Computed values

Compound	Case	Functional	Remark	O 1s XPS binding energy shift (initial-state approximation) referenced to the mean of all O sites in the defect-free film [eV]	O 1s binding energy shift in the initial-state approximation, relative to the same atom without the defect [eV]
amorphous GaZnO_x (Ga/Zn = 2/1)	O atom (bonded to 2 Ga and 1 Zn; 3.94 Å from the defect) at an O vacancy (charge +2; the missing O was bonded to 2 Ga and 1 Zn; nearest metals Zn at 1.8 Å, Ga at 2.1 Å, Ga at 2.6 Å, Zn at 3.0 Å and Ga at 3.3 Å)	r2SCAN meta-GGA	not checked against measurements; a learned potential made the glass; without the cell's charged background, about 0.2 eV higher per unit of positive charge; with the core hole its sign may differ	0.21	-0.01
a-InGaZnO (In:Ga:Zn = 1:4:1)	O atom (bonded to 3 Ga; 2.74 Å from the defect) at an O vacancy (charge 0; the missing O was bonded to 1 In and 2 Ga; nearest metals In at 1.2 Å, Ga at 1.6 Å, Ga at 3.2 Å, Ga at 3.3 Å and Ga at 3.4 Å)	r2SCAN meta-GGA	not checked against measurements; a learned potential made the glass; includes a lasting rearrangement of the glass; with the core hole its sign may differ	0.38	-0.35
amorphous In-Zn oxide (In:Zn = 2:1)	O atom (neighbours In at 2.17 Å (which has 5 O), In at 2.18 Å (4 O), In at 2.26 Å (6 O), In at 2.30 Å (6 O); 3.77 Å from the defect) at an O vacancy (charge 0; the missing O was bonded to 2 In and 1 Zn; nearest metals In at 1.5 Å, In at 1.9 Å, Zn at 2.1 Å, Zn at 3.6 Å and In at 3.6 Å)	r2SCAN meta-GGA	not checked against measurements; a learned potential made the glass; includes a lasting rearrangement of the glass; with the core hole its sign may differ	-0.08	-0.20
a-InGaZnO4 (low density, 4.75 g/cc)	O atom (bonded to 1 In, 1 Ga and 2 Zn; 3.44 Å from the defect) at an O vacancy with one H 4.3 Å away (charge +1; as H on metal; the missing O was bonded to 2 In and 1 Ga; the metals nearest to the vacant site are Ga at 1.9 Å, In at 2.4 Å, In at 2.9 Å, Zn at 3.3 Å and Zn at 4.0 Å)	r2SCAN meta-GGA	not checked against measurements; a learned potential made the glass; without the cell's charged background, about 0.2 eV higher per unit of positive charge; with the core hole its sign may differ	0.20	0.33
a-InGaZnO (In:Ga:Zn = 1:3:6)	O atom (bonded to 1 Ga and 2 Zn; 2.76 Å from the defect) at interstitial H (charge -1; as H on metal; nearest metals Zn at 1.7 Å, Ga at 1.9 Å, Ga at 2.8 Å, In at 2.8 Å and Zn at 2.9 Å)	r2SCAN meta-GGA	not checked against measurements; a learned potential made the glass; usually not the lowest form at this charge; without the cell's charged background, about 0.2 eV higher per unit of positive charge; with the core hole its sign may differ	-0.37	-0.12
amorphous InGaO_x (In/Ga = 1/5)	O atom (neighbours Ga at 1.93 Å (which has 4 O), Ga at 1.99 Å (4 O), In at 2.19 Å (5 O), In at 2.36 Å (6 O); 2.33 Å from the defect) at an O vacancy holding one H (charge +1; as H on metal; the missing O was bonded to 1 In and 2 Ga; nearest metals Ga at 1.9 Å, Ga at 2.1 Å, In at 2.2 Å, Ga at 3.6 Å and Ga at 3.6 Å)	r2SCAN meta-GGA	not checked against measurements; a learned potential made the glass; without the cell's charged background, about 0.2 eV higher per unit of positive charge; with the core hole its sign may differ	1.28	1.38
amorphous GaZnO_x (Ga/Zn = 1/5)	O atom (bonded to 1 Ga and 3 Zn; 3.12 Å from the defect) at an O vacancy holding one H (charge -1; as H on metal; the missing O was bonded to 2 Ga and 1 Zn; nearest metals Ga at 1.4 Å, Ga at 1.6 Å, Zn at 1.7 Å, Zn at 3.2 Å and Zn at 3.3 Å)	r2SCAN meta-GGA	not checked against measurements; a learned potential made the glass; it may ionize in a larger cell; metals trap two of the electrons, and in HSE06 such forms are almost never as stable as charge +1; without the cell's charged background, about 0.2 eV higher per unit of positive charge; with the core hole its sign may differ	-0.08	-0.32
amorphous InGaO_x (In/Ga = 1/2)	O atom (bonded to 2 In and 1 Ga; to 1 In and 2 Ga without the defect; 3.20 Å from the defect) at an O vacancy holding one H (charge -1; as H on metal; the missing O was bonded to 3 Ga; nearest metals Ga at 1.6 Å, Ga at 2.1 Å, Ga at 2.9 Å, In at 3.1 Å and In at 3.4 Å)	r2SCAN meta-GGA	not checked against measurements; a learned potential made the glass; metals trap two of the electrons, and in HSE06 such forms are almost never as stable as charge +1; includes a lasting rearrangement of the glass; without the cell's charged background, about 0.2 eV higher per unit of positive charge; with the core hole its sign may differ	-0.15	-0.36
amorphous In-Ga-Zn oxide (In:Ga:Zn = 2:1:3)	O atom (bonded to 2 Ga and 1 Zn; to 1 Ga and 2 Zn without the defect; 2.25 Å from the defect) at an O vacancy (charge +2; the missing O was bonded to 2 Ga and 2 Zn; nearest metals Ga at 1.9 Å, Zn at 2.4 Å, Ga at 2.4 Å, Zn at 2.5 Å and Zn at 3.6 Å)	r2SCAN meta-GGA	not checked against measurements; a learned potential made the glass; includes a lasting rearrangement of the glass; without the cell's charged background, about 0.2 eV higher per unit of positive charge; with the core hole its sign may differ	0.12	0.34
amorphous Ga-Zn oxide (Ga:Zn = 1:2)	O atom (bonded to 1 Ga and 3 Zn; 2.36 Å from the defect) at an O vacancy holding one H (charge -1; as H on metal; the missing O was bonded to 1 Ga and 2 Zn; nearest metals Zn at 1.5 Å, Ga at 1.6 Å, Zn at 1.9 Å, Ga at 3.2 Å and Zn at 3.2 Å)	r2SCAN meta-GGA	not checked against measurements; a learned potential made the glass; metals trap two of the electrons, and in HSE06 such forms are almost never as stable as charge +1; without the cell's charged background, about 0.2 eV higher per unit of positive charge; with the core hole its sign may differ	-0.24	0.00